B20 FeSi was studied in r2SCAN meta-GGA, where its atomic volume equals 10.7 Å³ per atom.
Within rev-vdW-DF2, Zr2BiKO6 in Pmm2, No. 25 ([010] axis strained uniaxially by +3.6%) (remark: doubtful) is found to have a hole conductivity effective mass (directional harmonic mean) of 1.925 m₀.
Within DFT (PBEsol), CaH2 in Fm-3m, No. 225 is found to have a mass per unit volume of 1.813 g/cm3, a mean nearest-neighbour distance of 2.322 Å, a unit-cell parameter a of 5.363 Å and a ⟨d⟩ from the H site to its 4 NNs of 2.322 Å. Measurements on CaH2 (Pnma) find a density of 1.902 g/cm³ (298 K).
Within DFT-LDA, MoNbS4 in P-6m2, No. 187 is found to have an E_form of -1.34 eV per atom.
Within MACE-MPA-0 (machine-learned potential), AlBiS3 in R3c, No. 161 is found to have an E_form of -0.60 eV per atom.
Within DFT (PBEsol), Al3ScO6 in P-3m1, No. 164 (-3% (0001) biaxial strain) (remark: without LO-TO splitting) is found to have a highest Γ-point phonon frequency of 842 cm⁻¹.
Mo3Ti3C2O4 in P-3m1, No. 164 (cell parameters taken from Ti3Mo3C2N4) was studied in vdW-DF-C09 (remark: doubtful: the average over energy may be far from the value at the Fermi level itself, and can even change the other way), where its density of states N(E) averaged over approximately EF ± 0.4 eV equals 0.491 states/eV per atom.
Within DFT (PBEsol), SnCdSTe in R3m, No. 160 is found to have a calculated bandgap energy of 0.00 eV.